Simulation summary

- Cr3Si-type Ta$_{3}$Pt: DFT (r2SCAN) modulus of rigidity 109 GPa, Young's modulus of elasticity 283 GPa
- Mg$_{3}$Pt$_{3}$Zn$_{2}$ (Immm): DFT (r2SCAN) modulus of rigidity 56 GPa, Young's modulus of elasticity 147 GPa